Calculated properties

W<sub>4</sub>Sn<sub>2</sub>TeS<sub>7</sub>Se<sub>4</sub> in P1 / MACE-MPA-0 (machine-learned potential) (remark: doubtful: it includes the strain energy of another functional's geometry) / energy of mixing ΔE<sub>mix</sub> (reference states: W<sub>2</sub>SnS<sub>4</sub>Se<sub>2</sub> and W<sub>2</sub>SnTe<sub>4</sub>Se<sub>2</sub>, both in space group Cm): 4.039 meV/atom